1. Y3RhSi3 in No. 12: r²SCAN electronic density of states at the Fermi level N(EF) 0.52 per eV per atom
2. TlMn2InCl6 in No. 15: r2SCAN+U+rVV10 zz component of the Tl electric-field-gradient tensor in its principal axis system -3.95 ×10²¹ V/m², EFG asymmetry parameter η at the Tl site 0.16, zz component of the Mn electric-field-gradient tensor in its principal axis system 4.41 ×10²¹ V/m², EFG asymmetry parameter η at the Mn site 0.62, modulus of the manganese nuclear quadrupole coupling e²Qq/h 35.2 MHz, maximum manganese nuclear quadrupole resonance (NQR) frequency 9.93 MHz